Computed values

Ti₉C₄O₂ (space group P3̄c1)
functional: DFT-r2SCAN
states at the Fermi level per eV per atom of its element (Ti 3d): 1.00
states at the Fermi level per eV per atom of its element (C 2p): 0.11
states at the Fermi level per eV per atom of its element (O 2p): 0.073

AlHSe (space group Pnnm)
functional: r2SCAN+rVV10
mean Bader basin volume (Al): 6.3 Å³
mean Bader basin volume (H): 13.3 Å³
mean Bader basin volume (Se): 36.8 Å³